Computed values

- Mg2HgCdTe4 (space group P3m1, #156): HSE mean atomic volume 35 Å3/atom
- Ga3Al3Sb2PAs3 (space group Cm, #8), under uniaxial strain of -3% in the [100] direction: HSE electron band mass 0.25 mₑ
- Ca2Sc2O5 (space group C2/m, #12): MACE-MPA-0 (machine-learned potential) mean atomic volume 13 Å3/atom
- TiSn3S7Se (space group R3m, #160), under uniaxial strain of -2% in the [0001] direction: GW (G0W0 from HSE06) computed band gap 1.5 eV
- YCuO3 (space group R-3c), +1.6% biaxial strain in the (0001) plane: GGA-PBEsol mean density of states in a window of roughly ±0.2 eV centred on EF 0.262 states/eV per atom, strain-induced change in total energy 5.183 meV atom⁻¹, half-trace of the in-plane stress tensor (compression negative) 5.295 GPa
- GaB3N4 (space group Imm2, #44), at 8 GPa: HSE06@PBE computed minimum direct band gap 3.408 eV
- CuNi7Sn8 (space group P-3m1): r²SCAN stiffness matrix element C33 201.9 GPa, stiffness matrix element C44 83.57 GPa, Poisson's ratio (Hill) 0.302, polycrystalline longitudinal elastic wave velocity vl 4.757 km s⁻¹, transverse sound velocity vt of the polycrystalline aggregate 2.535 km s⁻¹, elastic Debye temperature θD 326.8 K
- Pt5Ti2Al7 (space group Cmmm): EAM (force field) (remark: doubtful: it relaxed to a cell whose proportions differ from the given one's by over 8%; without LO-TO splitting) top zone-centre optical mode 306 cm^-1
- CoPd7Pt (space group Imm2), spins alternating (110) planes: GGA-PBEsol ρ_calc 12.97 g/cc, mean nearest-neighbor separation 2.676 Å
- Ba2Cu2PAs (space group P-6m2, #187): PET-MAD-S 1.6 (machine-learned potential) (remark: without LO-TO splitting) top zone-centre optical mode 201 cm^-1
- C2N2S2Se (space group Pnma, #62), at 1 GPa: r²SCAN+D4+SOC computed minimum direct band gap 2.490 eV
- Fe10CoPd (space group P-1, #2): GGA-PBEsol mean density of states in a window of roughly ±0.4 eV centred on EF 0.836 states/eV per atom, spin polarization near the Fermi level -10.43 %, largest single-site spin moment (m_max) 2.628 Bohr magnetons